Computed values

Compound; Case; Theory; Remark; Computed undoped host band gap [eV]
2H-MoSe2 (P63/mmc) with Nb on 3.12% of the Mo sites (5.0×10²⁰ cm⁻³); bulk layered crystal, periodic array of neutral dopants, at the undoped r2SCAN+rVV10 lattice, no spin-orbit coupling; r2SCAN on r2SCAN+rVV10 geometries; not checked against measurements; 0.998
4H-SiC (P63mc) with B on 2.78% of the Si sites (1.3×10²¹ cm⁻³); periodic array of neutral dopants, site beside 4 C (hexagonal), at the undoped r2SCAN lattice, site symmetry 3m, no spin-orbit coupling; LAK on r2SCAN geometries; not checked against measurements; 3.008
3C-SiC (F-43m) with Ga on 6.25% of the Si sites (3.0×10²¹ cm⁻³); periodic array of neutral dopants, at the undoped r2SCAN lattice, no spin-orbit coupling; TASK on r2SCAN geometries; not checked against measurements; 1.990
bulk Ge (Fd-3m) containing C_Ge defects at a site fraction of 1.85% (8.1×10²⁰ cm⁻³); periodic charge-neutral doping, pristine r2SCAN lattice constants, SOC not included, using the L-valley conduction band edge; HSE06 on r2SCAN geometries; "not checked against measurements; the band edge that is followed isn't the host's outermost in this method"; 0.752
heavily doped InAs (F-43m) with 1.56% substitution of As by Ge ([Ge] = 2.8×10²⁰ cm⁻³); regular array of uncharged dopant atoms, r2SCAN+rVV10-optimized cell of the undoped host, spin-orbit effects omitted; TASK on r2SCAN geometries; not checked against measurements; 0.674
Al-doped Si3Ge (P-4m2, 2.08% of Ge sites substituted, 2.5×10²⁰ cm⁻³); ordered alloy, neutral dopants in a periodic supercell, undoped r2SCAN lattice parameters, without SOC; TASK on r2SCAN geometries; not checked against measurements; 0.756
InGaZnO4 (space group R3m) doped with 1.4×10²¹ cm⁻³ Ta on 11.1% of the In sites; crystal with separate Ga and Zn layers, neutral dopants in a periodic supercell, undoped r2SCAN lattice parameters, without SOC; TASK on r2SCAN geometries; not checked against measurements; 2.671
antimony-doped 4H-SiC (P6_3mc) containing 1.0×10²¹ cm⁻³ of substitutional Sb_C (2.08% of that sublattice); periodically repeated neutral dopants, h site coordinated by 4 Si, r2SCAN lattice constants of the pristine host, site symmetry 3m, no SOC; HSE06 on r2SCAN geometries; not checked against measurements; 3.136
heavily doped InP (F-43m) with 1.56% substitution of In by Mg ([Mg] = 3.1×10²⁰ cm⁻³); regular array of uncharged dopant atoms, r2SCAN+rVV10-optimized cell of the undoped host, spin-orbit effects omitted; DFT (r2SCAN); not checked against measurements; 1.076
SnO2 (P42/mnm) with S on 3.12% of the O sites (1.7×10²¹ cm⁻³); periodic array of neutral dopants, at the undoped r2SCAN lattice, site symmetry m, no spin-orbit coupling; HSE06 on r2SCAN geometries; not checked against measurements; 2.827
InP (F-43m) with a substitutional tellurium concentration of 1.2×10²¹ cm⁻³ (6.25% of the phosphorus sublattice); regular array of uncharged dopant atoms, r2SCAN+rVV10-optimized cell of the undoped host, spin-orbit effects omitted; DFT (r2SCAN); not checked against measurements; 1.076
2H-MoS2 (P63/mmc) containing 2.3×10²¹ cm⁻³ substitutional Br_S defects (6.25% of S sites); layered crystal in bulk form, neutral dopant superlattice, r2SCAN+rVV10 cell parameters of the undoped host, SOC excluded; LAK on r2SCAN+rVV10 geometries; not checked against measurements; 1.080